First-principles data

* rhombohedral MgSe2 in R-3m, biaxially strained by +2.4% in the (0001) plane: r²SCAN energy relative to the unstrained cell 8.163 meV/atom, mean in-plane stress, positive in tension 2.108 GPa
* InGa5As6 in P31m, -1.5% uniaxial strain along [11-20]: PBEsol energy relative to the unstrained cell 1.745 meV/atom, uniaxial stress, positive in tension -1.582 GPa
* rhombohedral In2Al2P3As in R3m, ε_[0001] = +2%, uniaxial: mBEEF energy relative to the unstrained cell 3.834 meV/atom, uniaxial stress, positive in tension 2.631 GPa
* rhombohedral InGa3AlSb5 in R3m, biaxially strained by -2% in the (0001) plane: PBEsol energy relative to the unstrained cell 8.357 meV/atom, mean in-plane stress, positive in tension -2.312 GPa
* B2 cobalt monoaluminide in Pm-3m, biaxially strained by +2% in the (111) plane: MACE-MPA-0 (machine-learned potential) energy relative to the unstrained cell 11.52 meV/atom, mean in-plane stress, positive in tension 7.647 GPa
* rhombohedral CdZnIn4O8 in R3m, under biaxial strain of +1.6% in the (0001) plane, other dimensions fixed: AM05 energy relative to the unstrained cell 7.503 meV/atom, mean in-plane stress, positive in tension 4.927 GPa
* beta-trisilicon tetranitride, shear strain of +3.38% between the [0001] and [1-100] directions: r²SCAN energy relative to the unstrained cell 4.052 meV/atom, shear stress 3.692 GPa
* monoclinic Cs2BaCaZnSe4 in Cm, under biaxial strain of +3% in the (010) plane, other dimensions fixed: PET-OMAD-S (machine-learned potential) energy relative to the unstrained cell 6.140 meV/atom, mean in-plane stress, positive in tension 0.827 GPa